Computed values

* α-cristobalite SiO2(101) with 4.9 Q3 silanols (single Si-OH) per nm², reaction O-GeH3* + O3 → O-GeH2(OOOH)* (oxidant's insertion; following O-H* + Ge2H6 → O-GeH3* + GeH4; the grafted Ge is bonded to one O of the surface; GeH3 = germyl), slab model with a 1.63 nm² lateral cell: r2SCAN+rVV10 interatomic distance of the newly created Ge-O bond in the reaction product 1.82 Å, interatomic distance of the newly created H-O bond in the reaction product 0.97 Å
* wurtzite AlN (P63mc), Ca on Al's site next to a vacancy of Al, net spin 0 μB at charge 0 and 1 μB at charge -1: HISS (remark: a lower electronic state was found; such barriers missed their lab check, and real ones can be far lower) nonradiative electron capture barrier in the Marcus approximation, charge state 0 before capture 1.67 eV, ΔE_b for h⁺ capture (Marcus), initial charge state -1 0.29 eV
* hydroxylated α-Al2O3(0001) with 15.3 bridging OH per nm², reaction O-H* + O-Ti(OH)3* → (O)2Ti(OH)2* + H2O (condensation; following O-H* + TiCl4 → O-TiCl3* + HCl and then O-TiCl3* + H2O → O-TiCl2(OH)* + HCl and then O-TiCl2(OH)* + H2O → O-TiCl(OH)2* + HCl and then O-TiCl(OH)2* + H2O → O-Ti(OH)3* + HCl; the grafted Ti is bonded to one O and two OH of the surface), simulation box cross-sectional area: 1.37 nm2: rev-vdW-DF2//r2SCAN+rVV10 (remark: not checked against measurements) energy of the separated products relative to the initial state 0.92 eV, reaction energy to the separated products, at the best site found 0.74 eV, reaction energy to the bound products, pre-desorption 0.16 eV, ΔE for desorption of the volatile product 0.77 eV
* a parallel bilayer of CdCl2 on ZrSe2 sliding from AbC AbC to AbC BcA stacking, sites lettered from the bottom, anions in capitals, strained to a common lattice: rev-vdW-DF2 (remark: not checked against measurements) in-plane lattice constant 3.790 Å, shift in the vacuum electrostatic potential step, Δ(V_above − V_below) -41.0 mV, magnitude of ΔP_2D/2 on switching (out-of-plane dipole per unit area) 0.181 pC/m
* amorphous In-Zn mixed oxide with a molar In-to-Zn ratio of 1:1, O atom (neighbours Zn at 2.04 Å (which has 4 O), In at 2.07 Å (4 O), In at 2.19 Å (5 O); 2.4 Å from the defect) at an O vacancy holding one H (charge 0; as H on metal; the missing O was bonded to 3 In; nearest metals In at 2.0 Å, In at 2.3 Å, Zn at 2.8 Å, In at 2.8 Å and Zn at 3.2 Å): HSE06 on r2SCAN geometries (remark: a learned potential made the glass; it may ionize in a larger cell; this form is never the stable one in HSE06) s-orbital spin population in the atom's PAW sphere 0.009 electrons, p component of the local spin magnetization in the PAW sphere 0.108 electrons
* AlAs (F-43m), recoiling As atom, bonded to 4 Al, 144-atom cell at 0 K, kicked along [0.75 0.4 1], 54° from pointing at a bonded neighbour, on a line that passes 1.4 Å from the As atom 3.8 Å ahead, one trajectory after a recoil of 17.2 eV: r2SCAN molecular dynamics potential energy relative to the perfect crystal at 6.4 fs 0.76 eV, potential energy relative to the perfect crystal at 8.13 fs 1.13 eV, potential energy relative to the perfect crystal at 13.45 fs 2.32 eV, potential energy relative to the perfect crystal at 19.02 fs 3.30 eV, potential energy relative to the perfect crystal at 26.86 fs 4.72 eV, potential energy relative to the perfect crystal at 40.01 fs 8.36 eV
* 3C-SiC (F-43m), Mo on Si's site, 3C polytype, charge 0, spin 1, about Td symmetry, nucleus: C with 4 Si at 1.88 to 1.89 Å, 4.78 Å from the atom with the most spin, mean of 12 alike: PBEsol on HSE06 geometries isotropic HFCC for ¹³C 2.93 MHz, ¹³C anisotropic hyperfine parameter b (A∥ = a + 2b) 0.27 MHz, ∫(ρ↑ − ρ↓) dV over the atom's Voronoi cell 0.004 electrons
* TiSi2(001) (Strukturbericht C54, clean surface), surface Ti atom (bonded to 8 Si, and to F of the adsorbate; 0.1 Å above the adsorbate-free surface's top heavy atom; one of 3 alike) beside reacted TaF5 (split into F4Ta (on Si and Ti) and F (on Ti)), adsorbed at an areal density of 0.64/nm²: RPBE ΔSCF on r2SCAN+rVV10 geometries (remark: its lab check passed, but had no case like this; the thin slab distorts; the surface is metastable, as it has a lower form; other products may be lower) Ti 2p3/2 CLS relative to the substrate component 0.75 eV
* MgZnO2 (Pmc2₁) with Nb replacing 3.12% of the Mg atoms, a dopant density of 6.6×10²⁰ cm⁻³, ordered alloy, periodically repeated neutral dopants, lattice constants fixed at the undoped r2SCAN values, no SOC: TASK on r2SCAN geometries (remark: the same calculation in HSE06 missed its lab check) conductivity effective mass along a for the undoped host with rigid bands filled to the same electron concentration 0.446 mₑ, optical mass for E ∥ b in the rigid-band model of the undoped crystal at matched electron density 0.473 mₑ, optical effective mass along the c axis (undoped host, rigid bands, same electron concentration) 0.458 mₑ
* bare InP(110) following oxygen adsorption, 4.1 × 10¹⁴ cm⁻² O added, removal of one surface atom as InO(g), periodic surface cell, 1.47 nm² in area: r2SCAN+rVV10 (remark: not checked against measurements; a rebuilt layer, which a real surface needn't reach; an upper bound) energy required for removal at the least strongly held site found, any ligands being taken from the surface 5.94 eV
* hydroxylated monoclinic HfO2(-111), with 2.3 terminal OH and 2.3 bridging OH per nm², surface Hf atom (bonded to 6 O, and to N of the adsorbate; 1.5 Å below the adsorbate-free surface's top heavy atom) beside the adsorbed product of the step O-Ta(NtBu)(NEt2)2* + H2O → O-Ta(NtBu)(NEt2)(OH)* + HNEt2 (earlier: Ta(NtBu)(NEt2)3 binds at O-H and loses NEt2 as HNEt2), coverage 0.76 per nm²: HSE06 ΔSCF on r2SCAN+rVV10 geometries (remark: its lab check passed, but had no case like this; the product may have lower forms; less sure for a transition metal in a compound) Hf 4f7/2 CLS relative to the substrate component -0.09 eV
* the reaction Zr(N(CH3)2)4(g) + 2 SiH3CH3(g) → ZrSi2(s) + 4 CH3NCH2(g) + 4 H2(g) + 2 CH4(g): optB88-vdW//rev-vdW-DF2 (remark: this method missed its lab check, putting depositions too far uphill) electronic energy of reaction 4.06 eV, reaction free energy ΔG(T = 200 °C, p_i = 1 bar for each gas) -0.74 eV, reaction free energy ΔG(T = 300 °C, p_i = 1 bar for each gas) -1.61 eV, reaction free energy ΔG(T = 400 °C, p_i = 1 bar for each gas) -2.48 eV